Computed values

clean (110) facet of W, reaction HfCp(OMe)3 → Hf(C5H5)(OMe)2* + OMe* (HfCp(OMe)3 = (cyclopentadienyl)trimethoxohafnium) at a full inhibitor layer of butanethiol (bound by BuSH → C4H9S* + ½ H2; 6.1 per nm²), less one molecule per cell,, lateral cell area 1.48 nm², under 10 Pa of gas | transition-state theory on rev-vdW-DF2//r²SCAN+rVV10 (remark: not checked against measurements; from a constrained structure, not a true saddle; the inhibitors move aside, over an unknown barrier; the reference layer relaxed to a lower form; with estimated vibrations) | log10 k$_{fwd}$ (k$_{fwd}$ in s⁻¹, adsorbed reactant) at 250 °C: -31.2
clean (10-10) facet of Ru, MoCl5 adsorbed, surface cell area 0.92 nm² | transition-state theory on rev-vdW-DF2//r²SCAN+rVV10 (remark: this method missed its lab check on desorption; its electronic state is in doubt; r2SCAN+rVV10's magnetism here may be an artefact) | Arrhenius E$_a$ for molecular desorption at 250 °C: 6.86 eV | base-10 logarithm of the rate constant for desorption of the intact molecule in s⁻¹ at 150 °C: -62.7 | base-10 logarithm of the rate constant for desorption of the intact molecule in s⁻¹ at 250 °C: -47.1 | base-10 logarithm of the rate constant for desorption of the intact molecule in s⁻¹ at 350 °C: -36.5 | base-10 logarithm of the rate constant for desorption of the intact molecule in s⁻¹ at 450 °C: -28.8
Cu(100), with half a layer of Cl in fourfold hollows (c(2×2)), reaction RuO4 → RuO3(Cl)* + O* (insertion of its Ru=O into the surface's bond to Cl, with what it took from the surface in brackets, in which further bonds part too), 1.01 nm² cell | rev-vdW-DF2//r²SCAN+rVV10 (remark: not checked against measurements; other bonds change too) | reaction energy with the products still adsorbed, referenced to the separated reactants: -0.02 eV
clean (110) facet of Mo, reaction CH3O3S* → CH3O2S* + O* at a full inhibitor layer of methanesulfonic acid (bound by MeSO3H → CH3SO3* + ½ H2; 5.9 per nm²), surface cell area 1.54 nm² | r²SCAN+rVV10 (remark: this method missed its lab check on layers' densities and losses; the products may lie far above their lowest places) | reaction energy excluding product desorption: 0.54 eV
clean TiN(100) surface, trimethylgallium adsorbed on a full inhibitor layer of butanethiol (bound by BuSH → C4H9S* + ½ H2; 5.6 per nm²), less one molecule per cell,, lateral cell area 1.78 nm², under 10 Pa of gas | transition-state theory on optB88-vdW//r²SCAN+rVV10 (remark: not checked against measurements; the reference layer relaxed to a lower form; with estimated vibrations) | log10(equilibrium coverage) of the molecularly adsorbed species at 250 °C, as a fraction of sites and with reactions neglected: -7.7
clean Cu(111) surface versus an a-HfO$_2$ surface with 6.7 OH groups per nm², initial uptake of dimethylbis(methylcyclopentadienyl)hafnium with no inhibitor, P$_{prec}$ = 10 Pa | transition-state theory on optB88-vdW//r²SCAN+rVV10 (no better than guessing on published processes) (remark: r2SCAN+rVV10 missed its lab check on sticking probabilities; first steps on ideal surfaces, not a film's selectivity; one patch of a glass that a learned potential made; the limits are for a further step that takes 1 s or no time; this approach missed its lab check on selectivity; uptake on Cu(111) may be too high; uptake on HfO2 is rough) | log10 uptake-rate ratio, Cu(111) over HfO$_2$, at 150 °C (lower bound): -8.4 | log10 uptake-rate ratio, Cu(111) over HfO$_2$, at 250 °C (lower bound): -6.3 | log10 uptake-rate ratio, Cu(111) over HfO$_2$, at 350 °C (lower bound): -4.9 | upper limit of log10(R_Cu(111)/R_HfO$_2$) for uptake at 150 °C: -4.9 | upper limit of log10(R_Cu(111)/R_HfO$_2$) for uptake at 250 °C: -3.9 | upper limit of log10(R_Cu(111)/R_HfO$_2$) for uptake at 350 °C: -3.1
hydroxylated monoclinic HfO$_2$(-111) surface with 2.3 terminal and 2.3 bridging OH groups per nm², reaction C3H9OSi* + H* → C3H10OSi at a full inhibitor layer of (dimethylamino)trimethylsilane (bound by SiMe3(NMe2) + H* → SiC3H9* + C2H7N; 3.1 per nm²), surface cell area 1.31 nm² | transition-state theory on optB88-vdW//r²SCAN+rVV10 (remark: r2SCAN+rVV10 missed its lab check on layers' densities and losses; a lower path may exist; the loss may only thin the layer) | log10 of net reaction events per site per second at 150 °C, disregarding competing reactions: -2.9 | log10 of net reaction events per site per second at 250 °C, disregarding competing reactions: 1.3 | log10 of net reaction events per site per second at 350 °C, disregarding competing reactions: 4.1 | log10 of net reaction events per site per second at 450 °C, disregarding competing reactions: 6.2
bare Si0.5Ge0.5(100), with buckled dimers (p(2×2)), Si3H8 adsorbed, 1.22 nm² cell | optB88-vdW//r²SCAN+rVV10 (remark: not checked against measurements; one random arrangement of the alloy) | adsorption energy for molecular (undissociated) adsorption, negative if favourable: -0.84 eV
θ-TaN(0001) with 1 ML NH on the next-layer N sites, reaction N-H* + SiMe3(NMe2) → N-SiMe3* + HNMe2 (SiMe3(NMe2) = (dimethylamino)trimethylsilane), surface cell area 0.89 nm² | rev-vdW-DF2//r²SCAN+rVV10 (remark: not checked against measurements; a structure isn't fully relaxed; its electronic state is in doubt) | reaction energy with the products still adsorbed, referenced to the separated reactants: -0.59 eV | ΔE$_{rxn}$ (separated reactants → separated products): -0.20 eV | desorption energy of the gaseous by-product: 0.40 eV
model native oxide of Mo (amorphous MoO$_3$, 4.1 OH per nm²) bearing O-MoOF$_3$* from O-H* + MoOF$_4$ → O-MoOF$_3$* + HF, reaction MoOF3* + H2 → MoHF3(OH)*, surface cell area 1.46 nm² | optB88-vdW//r²SCAN+rVV10 (remark: not checked against measurements; one patch of a glass that a learned potential made; the precursor's own reaction is doubtful) | reaction energy with the products still adsorbed, referenced to the separated reactants: 1.05 eV
bare Pt(111), H2O adsorbed on a full inhibitor layer of butylphosphonic acid (bound by BuPO3H2 → PC4H10O3* + ½ H2; 4.8 per nm²), 1.67 nm² cell | rev-vdW-DF2//r²SCAN+rVV10 (remark: r2SCAN+rVV10 missed its lab check on layers' densities and losses) | adsorption energy for molecular (undissociated) adsorption, negative if favourable: -0.31 eV
amorphous SiO$_2$ with 4.1 OH per 100 Å² of surface, reaction O-H* + Mo(MeCp)(CO)2(NO) → O-Mo(CO)2(NO)* + MeCpH (Mo(MeCp)(CO)2(NO) = dicarbonyl(methylcyclopentadienyl)(nitrosyl)molybdenum) at a full inhibitor layer of bis(dimethylamino)dimethylsilane (bound by SiMe2(NMe2)2 + H* → SiC4H12N* + C2H7N; 2.1 per nm²), less one molecule per cell,, surface cell area 1.45 nm² | r²SCAN+rVV10 (remark: an unconfirmed saddle; one patch of a glass that a learned potential made; the reference layer relaxed to a lower form; the slab has a lower form) | atoms-in-molecules (AIM) charge of the reacting O atom at the transition state: -1.45 e | atoms-in-molecules (AIM) charge of the reacting H atom at the transition state: 0.61 e | atoms-in-molecules (AIM) charge of the reacting Mo atom at the transition state: 1.62 e | atoms-in-molecules (AIM) charge of the reacting C atom at the transition state: -0.13 e
H/Ge(100)-(2×1) at one H per dimer atom, MoO2Cl2 adsorbed, surface cell area 1.28 nm² | r²SCAN+rVV10 | shortest Mo–H distance between the molecule and the surface (Mo in the molecule, H in the surface): 2.60 angstrom
amorphous Al$_2$O$_3$ with 7.2 OH per 100 Å² of surface, bis(acetylacetonato)dioxomolybdenum adsorbed on a full inhibitor layer of bis(dimethylamino)dimethylsilane (bound by SiMe2(NMe2)2 + H* → SiC4H12N* + C2H7N; 1.8 per nm²), surface cell area 1.11 nm² | rev-vdW-DF2//r²SCAN+rVV10 (remark: not checked against measurements; crowded by its periodic images; one patch of a glass that a learned potential made; the slab has a lower form) | adsorption energy for molecular (undissociated) adsorption, negative if favourable: -0.68 eV